Formula & System & Theory & Remark & Result \\
\hline
rock-salt AlN co-doped with 8.33 at.% Zn and 4.17 at.% Ta (cation basis) & stress-free, one quasi-random Al42Zn4Ta2N48 cell & DFT-LDA & not checked against measurements & unit-cell parameter a 4.060 Å \\
reaction H2* → 2 H* on Si-terminated C54-TiSi2(111) & - & harmonic transition-state theory on rev-vdW-DF2 & this method missed its lab check on barriers; DFT didn't follow the whole path & lg(k_fwd/s⁻¹) at 200 °C 7.7; lg(k_fwd/s⁻¹) at 300 °C 7.9; lg(k_fwd/s⁻¹) at 400 °C 8.1; log10 k_b (s⁻¹ per site, unit coverages) at 300 °C 7.5; log10 of the reactive sticking coefficient at 300 °C -3.3 \\
the reaction HCO* → CO* + H* on Ru(10-15) & - & r2SCAN+rVV10//rev-vdW-DF2 & not checked against measurements & reaction energy relative to isolated adsorbed species, without coadsorbate interactions -0.74 eV \\
α-cristobalite SiO2(101) with 4.9 single silanols per nm² & etch step (*CH2)(*O)2SiF + HCl(g) → (*CH2)(*O)SiClF + *OH (HCl breaking the Si-O back bond; CH2 in place of one of the site's O neighbours), 1.63 nm² cell & r2SCAN+rVV10 & - & Si-Cl distance at the transition state (a bond that the reaction forms) 2.43 Å; O-H distance at the transition state (a bond that the reaction forms) 0.98 Å; chlorine–hydrogen separation in the transition state for the bond that breaks 2.12 Å; silicon–oxygen separation in the transition state for the bond that breaks 1.86 Å \\